| formula | symmetry | method | remark | enthalpy of mixing ΔH_mix from the I4̄2m end members ZnIn₂Se₄ and ZnIn₂Te₄ [meV/atom] |
|---|---|---|---|---|
| In₂ZnTe₂Se₂ | Fmm2, orthorhombic | rSCAN | doubtful: it includes the strain energy of another functional's geometry | 12.93 |